HISS run on KGaH2 (001) surface (space group Cmcm), film thickness 13.5 Å finished: ionization energy = 2.9 eV
vdW-DF-cx run on SrMg2As2 (11-20) surface (space group P-3m1), film thickness 4.4 Å finished: ionization energy = 4.1 eV
r2SCAN+rVV10 run on La2NiTiO6 (space group P21/c), (010) surface, 5.5 Å film finished: ionization energy = 4.9 eV
DFT (r2SCAN) run on BiF2Cl, (001) film, about 14 Å thick (on the ordered crystal's own axes), with Br for the outermost F finished: ionization energy = 7.8 eV
DFT (r2SCAN) run on BaPtTeO6 (space group P312), (11-20) surface, 7.9 Å film (remark: doubtful: the cells may differ in a second way, such as a distortion that only some of them made, so their differences needn't come from the stated change) finished: ionization energy = 5.8 eV
HISS run on CuBSSe (space group Cc), (010) surface, 7.2 Å film finished: ionization energy = 6.2 eV
DFT (PBEsol) run on Sb4STe5, neutral Te vacancy (site 5 of 5) in a sheet, 20-atom cell (remark: doubtful) finished: ionization energy = 4.7 eV
BLYP run on La2NBi (space group P4/nmm), (100) surface, 9.5 Å film finished: ionization energy = 2.3 eV
HSE12 run on CsIBr2 (space group R-3m), (10-10) surface, 7.4 Å film finished: ionization energy = 6.9 eV
LAK run on SbTeBr (space group P3m1), isolated sheet, 1-layer (remark: doubtful) finished: ionization energy = 6.5 eV
DFT (PBEsol) run on In2Al3Sb5 (100) surface (space group I-4m2), film thickness 8.9 Å finished: ionization energy = 4.7 eV
PBEsol+D3 run on Ga3NP2 (space group I-4m2), (100) surface, 7.3 Å film finished: ionization energy = 4.9 eV
r2SCAN+D3(BJ)-ATM run on MgZnS2 (010) surface (space group Pnma), film thickness 3.7 Å (remark: doubtful: the cells may differ in a second way, such as a distortion that only some of them made, so their differences needn't come from the stated change) finished: ionization energy = 6.7 eV
hybrid DFT (HSE06) run on CsAgTeCl6 (11-20) surface (space group P312), film thickness 10.4 Å finished: ionization energy = 7.1 eV
r2SCAN+D3(BJ)-ATM run on potassium hexafluorophosphate (11-20) surface (space group R-3), film thickness 14.6 Å finished: ionization energy = 9.7 eV
DFT (r2SCAN) run on SbSeCl (space group P3m1), sheet, 1 layer (remark: doubtful) finished: ionization energy = 6.0 eV